Computed values

crystal  symmetry  method  lattice thermal conductivity at 300 K by Slack's formula [W/(m K)]
rhombohedral GeAs2Se4  R-3m  Slack's formula on r²SCAN+rVV10's elastic constants  5.6
cubic magnesium telluride  F-43m  Slack's formula on r²SCAN+rVV10's elastic constants  2.5
BiGaO4  Cmmm  Slack's formula on r²SCAN's elastic constants  11.7
MgCd24Be7Se32  P-43m  Slack's formula on r²SCAN+rVV10's elastic constants  0.3
triclinic Ca7NiMo8O32  P1  Slack's formula on r²SCAN's elastic constants  1.4